DFT results

1. AlAu4Cu5 in P-1, triclinic: r2SCAN meta-GGA spin polarisation of the current, negative for the minority spin 0.00 %, lowest plasma frequency of any direction 6.85 eV, highest plasma frequency of any direction 7.87 eV, resistivity times mean free path 9.7 10⁻¹⁶ Ω m², resistivity times mean free path, along the best axis 8.6 10⁻¹⁶ Ω m², resistivity times mean free path, along the worst axis 10.9 10⁻¹⁶ Ω m²
2. TlIn5S8 in Cm: r2SCAN+rVV10 formation energy -0.8 eV per atom
3. Ba2LuBiO6 in R-3: a fit to the RPA's screening (on r2SCAN's bands) inverse range of the screening 1.38 Å⁻¹
4. Sn2CuDy in P4/nmm, tetragonal: r2SCAN meta-GGA shear modulus 38 GPa, Young's modulus 98 GPa
5. BaLu2O4 in Pnma: r2SCAN's bands fitted to HSE06's (with spin-orbit coupling) band gap of the bands used, in HSE06 with spin-orbit coupling 4.67 eV
6. Hf4Se in I-42d, tetragonal, (100) face: r2SCAN meta-GGA surface energy 1.9 J/m²
7. Ag4SeO4Te in P213, cubic, (100) face: r2SCAN meta-GGA ionization energy 6.2 eV
8. NiS3O9 in Cc: r2SCAN+U largest atomic moment 1.74 μB, magnetisation 0.00 T, lead of parallel spins over the best other order -2 meV per magnetic atom